First-principles data

Q: What does LDA give for Ac2O3 [P-3m1]?
A: The theoretical smallest direct gap is 3.670 eV.

Q: What does PBEsol give for fluorite AmO2 (+1.5% isotropic strain within the (001) plane)?
A: The lowest optical phonon at the zone centre (negative if imaginary) is 320.9 cm⁻¹.

Task: estimate the WC result for Pb7Si2C3 [P3m1] (remark: doubtful: it includes the strain energy of another functional's geometry).
Answer: energy of formation 0.8 eV/atom

Q: What does r2SCAN give for PbSrCu2Lu2S6 [Amm2] (ε_[100] = -0.75%, uniaxial)?
A: The volume is 21 Å³/atom.